Calculations on wurtzite CuI with DFT (LDA) yield a calculated bandgap energy of 1.0 eV. As measured, CuI (γ, F-43m) has a band gap of 3.1 eV (direct).
Calculations on AuInAsCl in P3m1 with PBE+D3(BJ) yield a calculated bandgap energy of 0.0 eV.